Calculated properties

When tetragonal Hf5IrGa2 (I4/mmm) is calculated with r2SCAN, the elastic constant C33 is 159.2 GPa, the elastic constant C44 is 76.26 GPa, the Poisson's ratio (Hill average) is 0.327, the longitudinal speed of sound in a polycrystal is 3.879 km/s, the transverse speed of sound in a polycrystal is 1.965 km/s and the elastic Debye temperature is 247.6 K.
When trigonal W2NbS5Te (P3m1) is calculated with r2SCAN+D3(BJ), the elastic constant C33 is 54.59 GPa, the elastic constant C44 is 14.40 GPa and the Poisson's ratio (Hill average) is 0.234.
When rhombohedral HfS2 (R-3m) is calculated with rev-vdW-DF2, the elastic constant C33 is 38.01 GPa, the elastic constant C44 is 6.06 GPa and the Poisson's ratio (Hill average) is 0.256.
When SrMgAg5 (I-4m2) is calculated with PBEsol, the elastic constant C33 is 129.0 GPa, the elastic constant C44 is 21.93 GPa, the Poisson's ratio (Hill average) is 0.340, the longitudinal speed of sound in a polycrystal is 3.698 km/s, the transverse speed of sound in a polycrystal is 1.820 km/s and the elastic Debye temperature is 224.2 K.
When tetragonal Y3CuO (P4/mbm) is calculated with PBEsol, the elastic constant C33 is 158.1 GPa, the elastic constant C44 is 45.06 GPa, the Poisson's ratio (Hill average) is 0.271, the longitudinal speed of sound in a polycrystal is 5.101 km/s, the transverse speed of sound in a polycrystal is 2.860 km/s and the elastic Debye temperature is 350.9 K.
When rhombohedral ordered MgS0.25Te0.75 (R3m) is calculated with r2SCAN, the elastic constant C33 is 73.66 GPa, the elastic constant C44 is 12.34 GPa, the Poisson's ratio (Hill average) is 0.340, the longitudinal speed of sound in a polycrystal is 4.195 km/s, the transverse speed of sound in a polycrystal is 2.068 km/s and the elastic Debye temperature is 220.8 K.
We ran r2SCAN on CoCN2 (P63/mmc) and found that its elastic constant C33 is 591.6 GPa, its elastic constant C44 is 50.75 GPa, its Poisson's ratio (Hill average) is 0.315, its longitudinal speed of sound in a polycrystal is 7.714 km/s, its transverse speed of sound in a polycrystal is 4.010 km/s and its elastic Debye temperature is 646.0 K.
When trigonal SiC (P3m1) is calculated with HSE06, the elastic constant C33 is 558.0 GPa, the elastic constant C44 is 134.0 GPa, the Poisson's ratio (Hill average) is 0.179, the longitudinal speed of sound in a polycrystal is 12.13 km/s, the transverse speed of sound in a polycrystal is 7.583 km/s and the elastic Debye temperature is 1133 K. Experimentally, SiC (phase not stated) has a Poisson's ratio of 0.19 (ceramic, sintered), a longitudinal speed of sound of 12200 m/s (ceramic, ultrasonic pulse-echo), a transverse speed of sound of 7600 m/s (ceramic, 1.8% porosity) and a Debye temperature of 1200 K (298 K).
We ran HSE06 on tetragonal ScIrCoB2 (I-4m2) and found that its elastic constant C33 is 284.0 GPa, its elastic constant C44 is 123.9 GPa, its Poisson's ratio (Hill average) is 0.223, its longitudinal speed of sound in a polycrystal is 6.320 km/s, its transverse speed of sound in a polycrystal is 3.775 km/s and its elastic Debye temperature is 555.8 K.
We ran r2SCAN on hexagonal Zr3PtNiZnAl3 (P-6) and found that its elastic constant C33 is 193.6 GPa, its elastic constant C44 is 108.2 GPa, its Poisson's ratio (Hill average) is 0.276, its longitudinal speed of sound in a polycrystal is 5.740 km/s, its transverse speed of sound in a polycrystal is 3.192 km/s and its elastic Debye temperature is 411.8 K.
We ran r2SCAN on hexagonal BaSi4O9 (P-6c2) and found that its elastic constant C33 is 308.7 GPa, its elastic constant C44 is 73.95 GPa, its Poisson's ratio (Hill average) is 0.265, its longitudinal speed of sound in a polycrystal is 8.236 km/s, its transverse speed of sound in a polycrystal is 4.654 km/s and its elastic Debye temperature is 667.5 K.
We ran PBEsol on tetragonal Lu3O4I (P4/mmm) (keeping the Lu3O4At lattice) and found that its elastic constant C33 is 84.02 GPa, its elastic constant C44 is 1.65 GPa and its Poisson's ratio (Hill average) is 0.346.
When tetragonal ScZr4TiSi4 (P4/m) is calculated with HSE06, the elastic constant C33 is 227.0 GPa, the elastic constant C44 is 124.9 GPa, the Poisson's ratio (Hill average) is 0.268, the longitudinal speed of sound in a polycrystal is 6.801 km/s, the transverse speed of sound in a polycrystal is 3.829 km/s and the elastic Debye temperature is 482.9 K.
We ran r2SCAN on tetragonal Cd2GeO4 (I-42d) and found that its elastic constant C33 is 109.2 GPa, its elastic constant C44 is 35.09 GPa, its Poisson's ratio (Hill average) is 0.406, its longitudinal speed of sound in a polycrystal is 4.237 km/s, its transverse speed of sound in a polycrystal is 1.689 km/s and its elastic Debye temperature is 233.7 K.
When AgCo3Al4 (P4/mmm) is calculated with PBEsol, the elastic constant C33 is 171.7 GPa, the elastic constant C44 is 97.48 GPa, the Poisson's ratio (Hill average) is 0.296, the longitudinal speed of sound in a polycrystal is 6.277 km/s, the transverse speed of sound in a polycrystal is 3.380 km/s and the elastic Debye temperature is 485.1 K.
When hexagonal SrNbB4 (P6/mmm) is calculated with PBEsol, the elastic constant C33 is 355.6 GPa, the elastic constant C44 is 152.6 GPa, the Poisson's ratio (Hill average) is 0.139, the longitudinal speed of sound in a polycrystal is 8.547 km/s, the transverse speed of sound in a polycrystal is 5.533 km/s and the elastic Debye temperature is 813.4 K.
When δ-Pd2Al3 is calculated with r2SCAN, the elastic constant C33 is 276.8 GPa, the elastic constant C44 is 70.02 GPa, the Poisson's ratio (Hill average) is 0.283, the longitudinal speed of sound in a polycrystal is 6.217 km/s, the transverse speed of sound in a polycrystal is 3.423 km/s and the elastic Debye temperature is 451.7 K.
We ran PBEsol on trigonal Na2BeGeAs2 (P3m1) and found that its elastic constant C33 is 53.73 GPa, its elastic constant C44 is 8.10 GPa, its median energy of the optical transitions is 3.120 eV and its Poisson's ratio (Hill average) is 0.275.
When MnWP2 (P63/mmc) is calculated with r2SCAN (remark: doubtful), the elastic constant C33 is 299.8 GPa, the elastic constant C44 is 176.7 GPa, the orbital moment of the most magnetic element is 0.074 μB, the Poisson's ratio (Hill average) is 0.195, the longitudinal speed of sound in a polycrystal is 5.910 km/s and the transverse speed of sound in a polycrystal is 3.637 km/s.
We ran r2SCAN+D3(BJ) on trigonal Bi2Se3 (P-3m1) and found that its elastic constant C33 is 38.65 GPa, its elastic constant C44 is 9.92 GPa and its Poisson's ratio (Hill average) is 0.290.
When rhombohedral V5W2 (R-3m) is calculated with r2SCAN, the elastic constant C33 is 305.7 GPa, the elastic constant C44 is 57.83 GPa, the Poisson's ratio (Hill average) is 0.389, the longitudinal speed of sound in a polycrystal is 5.305 km/s, the transverse speed of sound in a polycrystal is 2.262 km/s and the elastic Debye temperature is 316.0 K.
When trigonal SrTlO6I (P312) is calculated with HSE06, the elastic constant C33 is 88.38 GPa, the elastic constant C44 is 33.87 GPa, the Poisson's ratio (Hill average) is 0.311, the longitudinal speed of sound in a polycrystal is 4.638 km/s, the transverse speed of sound in a polycrystal is 2.430 km/s and the elastic Debye temperature is 326.1 K.
We ran HSE06 on trigonal BaTlO6I (P312) and found that its elastic constant C33 is 86.28 GPa, its elastic constant C44 is 29.66 GPa, its Poisson's ratio (Hill average) is 0.326, its longitudinal speed of sound in a polycrystal is 4.398 km/s, its transverse speed of sound in a polycrystal is 2.233 km/s and its elastic Debye temperature is 292.0 K.
We ran HSE06 on KLaCl4 (P4/mmm) and found that its elastic constant C33 is 39.70 GPa, its elastic constant C44 is 8.72 GPa, its Poisson's ratio (Hill average) is 0.291, its longitudinal speed of sound in a polycrystal is 3.982 km/s, its transverse speed of sound in a polycrystal is 2.160 km/s and its elastic Debye temperature is 232.3 K.
When CdGeN2 (I-42d) is calculated with r2SCAN, the elastic constant C33 is 184.4 GPa, the elastic constant C44 is 109.5 GPa, the Poisson's ratio (Hill average) is 0.304, the longitudinal speed of sound in a polycrystal is 6.219 km/s, the transverse speed of sound in a polycrystal is 3.297 km/s and the elastic Debye temperature is 465.0 K.
We ran PBEsol on NiMoSb2 (P63/mmc) and found that its elastic constant C33 is 233.6 GPa, its elastic constant C44 is 118.9 GPa, its Poisson's ratio (Hill average) is 0.297, its longitudinal speed of sound in a polycrystal is 5.065 km/s, its transverse speed of sound in a polycrystal is 2.723 km/s and its elastic Debye temperature is 343.6 K.
When rhombohedral Pd3Se2 (R32) is calculated with HSE06, the elastic constant C33 is 152.3 GPa, the elastic constant C44 is 39.68 GPa, the Poisson's ratio (Hill average) is 0.337, the longitudinal speed of sound in a polycrystal is 4.078 km/s, the transverse speed of sound in a polycrystal is 2.021 km/s and the elastic Debye temperature is 254.1 K.
When trigonal SrScPt2Ga2 (P-3m1) is calculated with r2SCAN, the elastic constant C33 is 100.8 GPa, the elastic constant C44 is 22.28 GPa, the Poisson's ratio (Hill average) is 0.343, the longitudinal speed of sound in a polycrystal is 3.793 km/s, the transverse speed of sound in a polycrystal is 1.853 km/s and the elastic Debye temperature is 225.8 K.
We ran PBEsol on tetragonal NbPt6Ga (P4/mmm) and found that its elastic constant C33 is 352.5 GPa, its elastic constant C44 is 110.3 GPa, its Poisson's ratio (Hill average) is 0.336, its longitudinal speed of sound in a polycrystal is 4.598 km/s, its transverse speed of sound in a polycrystal is 2.287 km/s and its elastic Debye temperature is 309.2 K.
We ran PBEsol on tetragonal La3Si2C2 (I4/mmm) and found that its elastic constant C33 is 135.9 GPa, its elastic constant C44 is 29.32 GPa, its Poisson's ratio (Hill average) is 0.297, its longitudinal speed of sound in a polycrystal is 4.741 km/s, its transverse speed of sound in a polycrystal is 2.548 km/s and its elastic Debye temperature is 308.5 K.
When TiPt6Sn (P4/mmm) is calculated with PBEsol, the elastic constant C33 is 325.7 GPa, the elastic constant C44 is 91.20 GPa, the Poisson's ratio (Hill average) is 0.344, the longitudinal speed of sound in a polycrystal is 4.458 km/s, the transverse speed of sound in a polycrystal is 2.176 km/s and the elastic Debye temperature is 292.1 K.
When trigonal Sr2SnTe3 (P-3m1) (keeping the Ca2SnTe3 lattice) is calculated with PBEsol, the elastic constant C33 is 77.81 GPa, the elastic constant C44 is 50.19 GPa, the Poisson's ratio (Hill average) is 0.300, the longitudinal speed of sound in a polycrystal is 3.941 km/s, the transverse speed of sound in a polycrystal is 2.105 km/s and the elastic Debye temperature is 221.8 K.